Calculated properties

Calculations on Nb2BC [Cmcm] with r2SCAN yield a net magnetization of 0.0 Bohr magnetons per atom.

Calculations on ordered WSe1.5S0.5 [No. 160] with r2SCAN yield a net magnetization of 0.0 Bohr magnetons per atom.

Calculations on Hf6O [No. 148] with r2SCAN yield a net magnetization of 0.0 Bohr magnetons per atom.

Calculations on Ti2Nb21S43 [No. 146] with r2SCAN+rVV10 (remark: the magnetic order is undecided) yield a net magnetization of 0.0 Bohr magnetons per atom.

With r2SCANh, we obtain for NaNb3O8 [No. 11] a net magnetization of 0.0 Bohr magnetons per atom.

Calculations on Nb4Mo10P7S14 [P63] with r2SCAN+rVV10 yield a net magnetization of 0.0 Bohr magnetons per atom.

Calculations on Co3Si4O10Cl2 [No. 12] with r2SCAN+U+rVV10 (remark: the magnetic order is undecided) yield a net magnetization of 0.5 Bohr magnetons per atom.

Calculations on HgZn6O7 [No. 4] with r2SCAN+rVV10 yield a net magnetization of 0.0 Bohr magnetons per atom.

Calculations on NiAl2TiO6 [No. 146] with r2SCAN+U (remark: the magnetic order is undecided) yield a net magnetization of 0.2 Bohr magnetons per atom.

With HSE06, we obtain for Ag2Zn3SiO6 [P31m] a net magnetization of 0.0 Bohr magnetons per atom.

With r2SCAN, we obtain for Mg2HfB3 [P-3m1] a net magnetization of 0.0 Bohr magnetons per atom.

With r2SCAN, we obtain for Cu7Se4 [I41/amd] a net magnetization of 0.0 Bohr magnetons per atom.

Calculations on Hf4Si3As5 [Pm] with r2SCAN yield a net magnetization of 0.0 Bohr magnetons per atom.

With r2SCAN, we obtain for ErScAl [I4/mmm] (remark: 4f moments left out) a net magnetization of 0.0 Bohr magnetons per atom.

Calculations on Cu2V4O11 [No. 12] with r2SCAN+U yield a net magnetization of 0.0 Bohr magnetons per atom.

With r2SCAN+rVV10, we obtain for Ag2Al2Te3S [No. 5] a net magnetization of 0.0 Bohr magnetons per atom.

With r2SCAN, we obtain for BaLuCuSe3 [No. 62] a net magnetization of 0.0 Bohr magnetons per atom.

Calculations on Ba2CeO4 [No. 139] with r2SCAN yield a net magnetization of 0.0 Bohr magnetons per atom.

Calculations on Ti3Co2Au2 [No. 139] with r2SCAN (remark: the magnetic order is undecided) yield a net magnetization of 0.4 Bohr magnetons per atom.

With r2SCAN+rVV10, we obtain for ilmenite-type LiTaO3 [No. 148] a net magnetization of 0.0 Bohr magnetons per atom.

Calculations on Sr15LaAcHf15O48 [P1] with r2SCAN0 yield a net magnetization of 0.0 Bohr magnetons per atom.

Calculations on HfSi2 [No. 129] with r2SCAN yield a net magnetization of 0.0 Bohr magnetons per atom.

With r2SCAN+D4, we obtain for BiGeSe2I [C2/m] a net magnetization of 0.0 Bohr magnetons per atom.

With r2SCAN+rVV10, we obtain for Pb2PtHfSn2O12 [P2/c] a net magnetization of 0.0 Bohr magnetons per atom.